r2SCAN predicts that Zn2SnO4 (P4122):Ce_Zn 6.25%, 1.5×10²¹ cm⁻³ (neutral dopants periodically arranged on sites of symmetry 2 with 4-fold oxygen coordination, undoped lattice constants from r2SCAN, SOC omitted) (remark: not checked against measurements) has a mean energy of the second-lowest majority-spin Ce f level in the conduction band (above the valence band edge) of 4.21 eV, a bottom of the second-lowest majority-spin Ce f level in the conduction band (above the valence band edge) of 3.90 eV, a top of the second-lowest majority-spin Ce f level in the conduction band (above the valence band edge) of 4.31 eV, a filling of the second-lowest majority-spin Ce f level in the conduction band of 0.0 % and a share on Ce of the second-lowest majority-spin Ce f level in the conduction band of 91 %.